DFT results

compound & symmetry & functional & remark & magnetic moment [μ_B/atom] \\
\hline
schafarzikite-type CoSb$_2$O$_4$ & - & HSE06 & - & 0.43 \\
ytterbium copper oxide (YbCuO$_2$) & P4/mmm, tetragonal & r2SCAN & the magnetic order is undecided & 0.12 \\
TiGeO4 & P2/c & r2SCAN & - & 0.00 \\
Cu2ZrO3 & Cm & r2SCAN & - & 0.00 \\
N1 P1 Ti2 & P4/nmm, tetragonal & r2SCAN+rVV10 & - & 0.00 \\
yttrium zinc selenide (Y$_2$Zn$_2$Se$_5$) & Cm, monoclinic & r2SCAN+rVV10 & - & 0.00 \\
Bi1 Nb1 Sb2 Te6 & P$\bar{3}$m1, trigonal & r2SCAN+rVV10 & the magnetic order is undecided & 0.16 \\
TaFe$_2$ intermetallic & P6$_3$/mmc, hexagonal & r2SCAN & - & 1.44 \\